DFT results

At the r2SCAN+rVV10 level, a shorted capacitor of polar (Pca21) Hf0.5Zr0.5O2 (001) between Mo(110) electrodes (8 cation planes thick, ordered alloy, bcc Mo strained to fit the film, abrupt single-domain model, polarization counted from cubic fluorite, polarized from bottom to top, with one added O atom between cation planes 6 and 7 from the bottom, one per 79 Å², neutral cell, planes counted from the interface that the polarization points away from) (remark: not checked against measurements) shows a mean cation Bader charge in cation plane 7 of 2.65 e and a mean cation Bader charge in cation plane 8 of 2.35 e. According to r2SCAN+rVV10, tetragonal P4mm PbTiO3 (001) grown on a SrO-terminated SrRuO3(001) bottom electrode and capped with an Ir(001) top electrode, in short circuit (17 cation planes thick, ending in TiO2, cubic perovskite SrRuO3 and fcc Ir strained to fit the film, abrupt single-domain model, polarized away from the top interface, reached by spontaneous reversal from the opposite polarity, planes counted from the interface that the polarization points away from) (remark: not checked against measurements) has a mean cation Bader charge in cation plane 7 of 2.30 e, a mean cation Bader charge in cation plane 8 of 1.43 e, a mean cation Bader charge in cation plane 9 of 2.30 e, a mean cation Bader charge in cation plane 10 of 1.43 e, a mean cation Bader charge in cation plane 11 of 2.30 e and a mean cation Bader charge in cation plane 12 of 1.43 e. At the r2SCAN+rVV10 level, a wurtzite Al0.67Sc0.33N(0001) capacitor with short-circuited Pt(111) electrodes (8 cation planes thick, ordered alloy with zigzag chains of the rarer cation, fcc Pt strained to fit the film, abrupt single-domain model, polarized from bottom to top, with one N moved from the film's outermost layer into the electrode at the top interface, one per 55 Å², neutral cell, planes counted from the interface that the polarization points away from) (remark: not checked against measurements) shows a mean cation Bader charge in cation plane 7 of 2.22 e and a mean cation Bader charge in cation plane 8 of 2.13 e. At the r2SCAN+rVV10 level, a ferroelectric Pca2_1 Hf0.5Zr0.5O2(001) film sandwiched between N-terminated TiN(111) electrodes under short-circuit conditions (8 cation planes thick, ordered alloy, rock-salt TiN strained to fit the film, abrupt single-domain model, polarization counted from cubic fluorite, with 1/2 O removed for each outermost cation at its top interface, polarized toward the top interface, planes counted from the interface that the polarization points away from) (remark: not checked against measurements; an electrode reconstructed) shows a mean cation Bader charge in cation plane 7 of 2.66 e and a mean cation Bader charge in cation plane 8 of 2.54 e. According to r2SCAN+rVV10, a RuAl(110)/FE-Hf0.5Zr0.5O2(001) (Pca2_1)/RuAl(110) junction at zero bias (short circuit) (8 cation planes thick, ordered alloy, CsCl-type RuAl strained to fit the film, abrupt single-domain model, polarization counted from cubic fluorite, with 1 O added for each outermost cation at its top interface, polarized toward the top interface, planes counted from the interface that the polarization points away from) (remark: not checked against measurements) has a mean cation Bader charge in cation plane 7 of 2.66 e and a mean cation Bader charge in cation plane 8 of 2.61 e.